{"compound": "RaAuSeF", "space_group": "P4/nmm", "system": "-1% biaxial strain in the (110) plane", "method": "PBEsol", "strain energy per atom [meV atom⁻¹]": 0.763, "mean in-plane stress (negative in compression) [GPa]": -0.552}
{"compound": "KNa2Au3P2", "space_group": "R-3m", "system": "+1.5% shear strain between [1-100] and [0001]", "method": "r2SCAN", "strain energy per atom [meV atom⁻¹]": 0.279, "tangential stress [GPa]": 0.256}
{"compound": "In2PAs", "space_group": "P3m1", "system": "+2.4% biaxial strain in the (0001) plane, other dimensions held", "method": "GFN1-xTB (tight binding)", "strain energy per atom [meV atom⁻¹]": 12.28, "mean in-plane stress (negative in compression) [GPa]": 2.873}
{"compound": "HfRuIrAl", "space_group": "F-43m", "system": "+1% uniaxial strain along [111]", "method": "LDA", "strain energy per atom [meV atom⁻¹]": 1.332, "longitudinal stress in uniaxial tension (+) or compression (−) [GPa]": 3.098}
{"compound": "TiGaB", "space_group": "P-6m2", "system": "+0.5% biaxial strain in the (0001) plane", "method": "MACE-MPA-0 (machine-learned potential)", "strain energy per atom [meV atom⁻¹]": 0.907, "mean in-plane stress (negative in compression) [GPa]": 2.350}
{"compound": "LaAuSe2", "space_group": "C2/m", "system": "-3% biaxial strain in the (001) plane", "method": "PBEsol", "strain energy per atom [meV atom⁻¹]": 8.038, "mean in-plane stress (negative in compression) [GPa]": -1.524}
{"compound": "SrPdH6", "space_group": "R-3m", "system": "-1.5% uniaxial strain along [0001]", "method": "PBEsol", "strain energy per atom [meV atom⁻¹]": 0.372, "longitudinal stress in uniaxial tension (+) or compression (−) [GPa]": -0.807}
{"compound": "HfZrO4", "space_group": "Cmmm", "system": "+0.5% biaxial strain in the (100) plane", "method": "r²SCAN-L", "strain energy per atom [meV atom⁻¹]": 0.854, "mean in-plane stress (negative in compression) [GPa]": 2.740}
{"compound": "strontium hexafluorogermanate (SrGeF6)", "space_group": "Fm-3m", "system": "-1.2% biaxial strain in the (111) plane", "method": "rev-vdW-DF2", "strain energy per atom [meV atom⁻¹]": 0.727, "mean in-plane stress (negative in compression) [GPa]": -0.398}
{"compound": "MgCd5S6", "space_group": "Cm", "system": "-2.4% biaxial strain in the (010) plane", "method": "r2SCAN", "strain energy per atom [meV atom⁻¹]": 7.796, "mean in-plane stress (negative in compression) [GPa]": -2.061}
{"compound": "Mg2AlGa3O8", "space_group": "R-3m", "system": "+4.5% shear strain between [11-20] and [1-100]", "method": "PET-MAD-S 1.6 (machine-learned potential)", "strain energy per atom [meV atom⁻¹]": 6.299, "tangential stress [GPa]": 4.416}
{"compound": "scheelite-type zirconium germanate", "system": "+1.6% biaxial strain in the (100) plane, other dimensions held", "method": "PBEsol", "strain energy per atom [meV atom⁻¹]": 7.925, "mean in-plane stress (negative in compression) [GPa]": 7.324}
{"compound": "zinc hexafluorozirconate (ZnZrF6)", "space_group": "R-3", "system": "-0.8% uniaxial strain along [0001]", "method": "PBEsol", "strain energy per atom [meV atom⁻¹]": 0.154, "longitudinal stress in uniaxial tension (+) or compression (−) [GPa]": -0.378}
{"compound": "Ta3AlC2 MAX phase", "system": "+1.5% uniaxial strain along [0001]", "method": "HSE06", "strain energy per atom [meV atom⁻¹]": 3.279, "longitudinal stress in uniaxial tension (+) or compression (−) [GPa]": 5.425}
{"compound": "Nb3Au2", "space_group": "I4/mmm", "system": "-1.2% biaxial strain in the (001) plane", "method": "MACE-MPA-0 (machine-learned potential)", "strain energy per atom [meV atom⁻¹]": 4.118, "mean in-plane stress (negative in compression) [GPa]": -2.972}
{"compound": "zinc-blende cadmium selenide", "space_group": "F-43m", "system": "+1.5% uniaxial strain along [110]", "method": "r2SCAN", "strain energy per atom [meV atom⁻¹]": 0.866, "longitudinal stress in uniaxial tension (+) or compression (−) [GPa]": 0.640}